At the r²SCAN level, Hf<sub>3</sub>Zr<sub>6</sub>N (space group Cmc2<sub>1</sub>) (remark: 38% if the elements aren't told apart) shows a fractional area of the dominant set of symmetry-equivalent faces on the Wulff polyhedron of 25.7 %.
According to r²SCAN, Sc5Hf5Ge6 (space group Amm2) (remark: 43% if the elements aren't told apart) has a fractional area of the dominant set of symmetry-equivalent faces on the Wulff polyhedron of 31 %.
At the r2SCAN+rVV10 level, Fe<sub>4</sub>Ni (space group R-3m) (remark: 43% if the elements aren't told apart) shows a fractional area of the dominant set of symmetry-equivalent faces on the Wulff polyhedron of 22 %.
According to r²SCAN, Fe<sub>5</sub>Co (space group Cmmm) (remark: 34% if the elements aren't told apart) has a fractional area of the dominant set of symmetry-equivalent faces on the Wulff polyhedron of 22 %.
At the r2SCAN+rVV10 level, Er4GeSe3 (space group I4/mmm) (remark: 90% if the elements aren't told apart) shows a fractional area of the dominant set of symmetry-equivalent faces on the Wulff polyhedron of 59 %.
At the r²SCAN level, Ti3Ru4Si (space group R-3m) (remark: 56% if the elements aren't told apart) shows a fractional area of the dominant set of symmetry-equivalent faces on the Wulff polyhedron of 30.2 %.
According to r²SCAN, TiTa<sub>4</sub>W<sub>3</sub> (space group R3m) (remark: 54% if the elements aren't told apart) has a fractional area of the dominant set of symmetry-equivalent faces on the Wulff polyhedron of 31 %.
According to r²SCAN, Fe<sub>11</sub>Co<sub>5</sub> (space group P4/mmm) (remark: 41% if the elements aren't told apart) has a fractional area of the dominant set of symmetry-equivalent faces on the Wulff polyhedron of 27 %.
According to r²SCAN, BiSc<sub>5</sub>Te<sub>4</sub> (space group Immm) (remark: 95% if the elements aren't told apart) has a fractional area of the dominant set of symmetry-equivalent faces on the Wulff polyhedron of 63 %.
According to r²SCAN, Y2Ga3Si (space group Pmm2) (remark: 86% if the elements aren't told apart) has a fractional area of the dominant set of symmetry-equivalent faces on the Wulff polyhedron of 58 %.
At the r²SCAN level, Ti<sub>3</sub>Co<sub>4</sub>Ga (space group P4/mmm) (remark: 74% if the elements aren't told apart) shows a fractional area of the dominant set of symmetry-equivalent faces on the Wulff polyhedron of 46.5 %.
At the r2SCAN+rVV10 level, Hg<sub>2</sub>ZnTe<sub>3</sub> (space group Cc) shows a fractional area of the dominant set of symmetry-equivalent faces on the Wulff polyhedron of 33 % and a particle sphericity from the Wulff construction of 0.90.
At the r²SCAN level, Mn<sub>3</sub>Pd<sub>5</sub>Sn<sub>2</sub> (space group R-3m) (remark: 89% if the elements aren't told apart) shows a fractional area of the dominant set of symmetry-equivalent faces on the Wulff polyhedron of 45 %.
According to r²SCAN, Fe5Zn3 (space group R-3m) (remark: 47% if the elements aren't told apart) has a fractional area of the dominant set of symmetry-equivalent faces on the Wulff polyhedron of 24 %.
According to r2SCAN+rVV10, La5HgTe4 (space group I4/m) (remark: 89% if the elements aren't told apart) has a fractional area of the dominant set of symmetry-equivalent faces on the Wulff polyhedron of 56 %.
According to r²SCAN, TiMo<sub>4</sub> (space group I4/m) (remark: 62% if the elements aren't told apart) has a fractional area of the dominant set of symmetry-equivalent faces on the Wulff polyhedron of 44.1 %.
According to r2SCAN+rVV10, ErHgIn2 (space group P4/mmm) (remark: 44% if the elements aren't told apart) has a fractional area of the dominant set of symmetry-equivalent faces on the Wulff polyhedron of 37 %.
At the r2SCAN+rVV10 level, Sc<sub>5</sub>Bi<sub>4</sub>Se (space group I4/mmm) (remark: 100% if the elements aren't told apart) shows a fractional area of the dominant set of symmetry-equivalent faces on the Wulff polyhedron of 67 %.
At the r²SCAN level, Hf<sub>3</sub>TaRu<sub>4</sub> (space group P4/mmm) (remark: 62% if the elements aren't told apart) shows a fractional area of the dominant set of symmetry-equivalent faces on the Wulff polyhedron of 41.1 %.
At the r²SCAN level, MnNi<sub>2</sub> (space group Immm) (remark: 57% if the elements aren't told apart) shows a fractional area of the dominant set of symmetry-equivalent faces on the Wulff polyhedron of 33 %.
According to r²SCAN, Fe<sub>3</sub>Ir<sub>8</sub> (space group C2/m) (remark: 78% if the elements aren't told apart) has a fractional area of the dominant set of symmetry-equivalent faces on the Wulff polyhedron of 41 %.
At the r2SCAN+rVV10 level, Ti<sub>5</sub>TaN<sub>6</sub> (space group C2/m) (remark: 100% if the elements aren't told apart) shows a fractional area of the dominant set of symmetry-equivalent faces on the Wulff polyhedron of 67 %.
According to r²SCAN, U<sub>6</sub>Ni<sub>3</sub>Cu<sub>3</sub>Sb<sub>8</sub> (space group C2) (remark: 23% if the elements aren't told apart) has a fractional area of the dominant set of symmetry-equivalent faces on the Wulff polyhedron of 16 %.
According to r²SCAN, Fe<sub>8</sub>Ni (space group R-3) (remark: 47% if the elements aren't told apart) has a fractional area of the dominant set of symmetry-equivalent faces on the Wulff polyhedron of 24 %.